{"compound": "ordered Zr0.5Ti0.5O2", "space_group": "Pmc2_1", "system": "(110) facet, slab thickness = 7.2 Å", "method": "GGA-PBE", "ionization energy [eV]": 7.5}